compound  case  theory  remark  result
amorphous Si₂N₂O surface with 1.7 NH₂/nm², 3.4 OH/nm² and 3.4 NH/nm²  etch step (*NH)2(*O)Si(OH) + HF(g) + NH3(g) → (*NH)2(*O)SiF + H2O(g) + NH3(g) (HF replacing OH, with NH3 as the proton's relay), cleavage of the 1.62 Å bond of the Si initially coordinated by O at 1.62 and 1.66 Å and N at 1.70 and 1.73 Å, cell area 1.18 nm²  HSE06-D3(BJ)//r2SCAN+rVV10  r2SCAN+rVV10 missed its lab check on barriers; a higher saddle may lie on the way; its edge-sharing tetrahedra may be unusually reactive; one patch of a glass that a learned potential made; one site of one small amorphous model; the saddle covers only a later part of the step; the saddle covers only part of the step; the surface is metastable, as it has a lower form  reverse activation barrier with respect to the adsorbed final state 0.74 eV
Cu(dmap)2 adsorbed on Al-terminated θ-CuAl2(001) precovered with 2.7 C2H5 per nm²  1.83 nm² cell, dmap: 1-dimethylamino-2-propoxide  rev-vdW-DF2  this method missed its lab check on clean surfaces; the surface itself rearranges; an adsorbed state may be short-lived  adsorption energy E_ads (negative = bound) -4.75 eV